{"compound": "Pd8Al2Sb", "space_group": "C2/m", "system": "(110) surface, 11.6 Å film", "method": "r2SCAN+SOC", "work function Φ [eV]": 4.46}
{"compound": "TiMo2Al8", "space_group": "Cm", "system": "V_Mo (q = 0) (next to 11 Al and 1 Ti), 33-atom cell", "method": "DFT-LDA", "DOS within ~0.4 eV of EF [states/eV per atom]": 0.450}
{"compound": "Pd3Te4", "space_group": "C2/m", "method": "HSE06 hybrid DFT", "atomic volume [Å³ per atom]": 23.1}
{"compound": "FeCr2Se4", "space_group": "C2/m", "method": "r2SCAN meta-GGA", "atomic volume [Å³ per atom]": 19.8}
{"compound": "ordered PtSe1.5Te0.5", "space_group": "Pm", "system": "two-dimensional (2D) nanosheet, 1 layer", "method": "HSE12s", "remark": "doubtful: this k-mesh is coarse for a metal", "electron affinity (EA) [eV]": 4.03}
{"compound": "güggenite (MgCu2O3)", "system": "(010) surface, 4.7 Å film", "method": "GGA-PBEsol", "E_surf [J/m2]": 1.47}
{"compound": "Nb8W2Mo", "space_group": "C2/m", "system": "(100) surface, 11.5 Å film", "method": "r2SCAN meta-GGA", "work function Φ [eV]": 3.71}
{"compound": "Pd10Au2InBi3", "space_group": "Pmmm", "method": "r2SCAN meta-GGA", "average nearest-neighbor distance around Bi (CN = 12) [Å]": 2.927}
{"compound": "Ge2Si", "space_group": "P-3m1", "system": "Li_i (q = 0), 24-atom cell, Ge-rich", "method": "r2SCAN+rVV10", "E_form [eV]": 0.38}
{"compound": "Ta2S", "space_group": "P4/nmm", "system": "sheet, 1 layer", "method": "DFT-LDA", "remark": "doubtful: it includes the strain energy of another functional's geometry", "formation energy from the elements [eV/atom]": -0.65}
{"compound": "In2F3", "space_group": "C2/m", "system": "(010) surface, 4.3 Å film", "method": "EV93", "electron affinity (EA) [eV]": 3.02}
{"compound": "ordered Mg0.2Cd0.8Se0.4Te0.6", "space_group": "Cm", "method": "MACE-MPA-0+D3(BJ) (machine-learned potential)", "polycrystalline shear modulus in the Voigt-Reuss-Hill approximation [GPa]": 12.40, "VRH Young's modulus [GPa]": 33.87, "ν_VRH": 0.365, "polycrystalline longitudinal sound velocity [km s⁻¹]": 3.331, "speed of sound (shear waves, polycrystal) [km s⁻¹]": 1.535, "Debye characteristic temperature from elastic data [K]": 162.2}
{"compound": "V2Pt3", "space_group": "I4/mmm", "method": "optB88-vdW", "DOS within ~0.4 eV of EF [states/eV per atom]": 0.841}
{"compound": "Zn3HgSe4", "space_group": "Cm", "method": "r2SCAN meta-GGA", "atomic volume [Å³ per atom]": 24.3}
{"compound": "MAX-phase Ti2GaC", "method": "BEEF-vdW", "DOS within ~0.4 eV of EF [states/eV per atom]": 0.389}
{"compound": "ordered WSnTe2.5S1.5", "space_group": "P1", "method": "BEEF-vdW", "DOS within ~0.4 eV of EF [states/eV per atom]": 0.500}